Calculations on the complex formed by Ca on the Al site and a vacancy on the Al sublattice in alpha-alumina (space group #167) (charge -3, spin 1/2, about C1 symmetry, nucleus: Al with 6 O at 1.83 to 1.97 Å, part of the defect, 3.7 Å from the atom with the most spin) with r2SCAN on HSE06 geometries yield a quadrupole coupling constant CQ(²⁷Al) of -6.58 MHz and a Voronoi spin population of the atom of 0.000 electrons.

Calculations on Sb on N's site in wurtzite AlN (space group P63mc) (charge +3, spin 3/2, about C3v symmetry, nucleus: Al with 4 N at 1.84 to 1.96 Å and 1 Al at 2.55 Å, 4.62 Å from the atom with the most spin, mean of 3 alike) with HSE06 hybrid DFT (remark: the ground state is unsure) yield a quadrupole coupling constant CQ(²⁷Al) of -10.4 MHz, a η_EFG of 0.87, a Voronoi spin population of the atom of 0.011 electrons, a spin-up minus spin-down s occupation in the atom's PAW sphere of 0.001 electrons, a Np↑ − Np↓ in the atom's PAW sphere of 0.005 electrons and an atomic d spin population ρd (PAW sphere) of 0.003 electrons.